| Formula | System | Theory | Remark | Result |
|---|---|---|---|---|
| dimerized Si(100)-(2×1) surface saturated with one Cl atom per dimer atom | reaction Cl* + PH3 → PH2* + HCl, 1.18 nm² cell | optB88-vdW//r²SCAN+rVV10 | not checked against measurements | reaction energy (from the separated reactants to the separated products) 0.45 eV |
| dissociation of adsorbed SiHCl2 into adsorbed SiHCl and Cl on Ru(0001) | - | RPBE//rev-vdW-DF2 | not checked against measurements | reaction energy (each species adsorbed separately) -0.53 eV |